Simulation summary

Q: What does ωB97X-D3(BJ) give for the transition state of the gas-phase silylation Rh(Me-amd)(CO)2 + Si2H6 → Rh(SiH3)(CO)2 + SiH3N(C(CH3)(NCH3))(CH3) (singlet path, step 2 of 2; Me-amd: N,N'-dimethylacetamidinate)?
A: The Si–N separation for the bond created by the reaction is 1.89 Å and the MBO of the Si–N bond that forms in the reaction is 0.69.